Calculated properties

orthorhombic Ta-Ti-Ru compound TaTiRu10 (space group Pmmm)
functional: SevenNet-0 (machine-learned potential)
remark: without LO-TO splitting
highest Γ-point phonon frequency: 223 cm⁻¹

monoclinic barium strontium hafnium sulfide (BaSrHfS4) (space group P21/m)
functional: GGA-PBEsol
volume: 27.8 Å³ per atom

tetragonal gold copper zirconium telluride (Au2CuZrTe4) (space group I-42m)
functional: r²SCAN
electronic density of states near the Fermi level (within about 0.2 eV): 0.817 states/eV per atom

Zr2IClBr4 (space group Cm), Cm order with 67% unlike pairs
functional: vdW-DF-cx
remark: doubtful: the gap is so narrow that the bands may be inverted
hole effective mass m_h* harmonically averaged over directions: 0.335 m₀

trigonal Ni-Cu compound Ni2Cu (space group P-3m1), ε_biax = +1.5% in the (0001) plane
functional: revTPSS
theoretical band gap E_g: 0.00 eV

trigonal ZrSe2O6 (space group P-3m1), ε_biax = -3% in the (0001) plane
functional: rev-vdW-DF2
hole effective mass m_h* harmonically averaged over directions: 1.855 m₀
total energy per atom referenced to zero strain: 16.26 meV/atom
direction-averaged in-plane stress σ_ip (positive for tension): -5.319 GPa

trigonal Pb3Cl4Br2 (space group P-3m1)
functional: SCAN+rVV10
volume: 29.6 Å³ per atom

orthorhombic lithium sodium aluminum selenide (LiNaAl2Se4) (space group Pmm2)
functional: DFT-LDA
remark: doubtful: it includes the strain energy of another functional's geometry
relative energy vs. I-42m ordering: -1.246 meV/atom

tin lead selenide (SnPbSe2), sheet, keeping the SnHgSe2 lattice
functional: GGA-PBEsol
remark: doubtful
CBM depth below vacuum: 5.11 eV

rhombohedral lead mercury sulfide (Pb4HgS5) (space group R-3m)
functional: GGA-PBEsol
hole effective mass m_h* harmonically averaged over directions: 0.341 m₀

orthorhombic Ti-Ta-Co-Al compound Ti2Ta2CoAl7 (space group Imm2)
functional: GGA-PBEsol
electronic density of states near the Fermi level (within about 0.4 eV): 0.592 states/eV per atom
spin polarisation of the electronic states near the Fermi level: -2.09 %
largest atomic spin magnetic moment: 0.463 Bohr magnetons

trigonal zirconium titanium arsenide (Zr3TiAs4) (space group P3m1)
functional: GGA-PBEsol
electronic density of states near the Fermi level (within about 0.2 eV): 0.335 states/eV per atom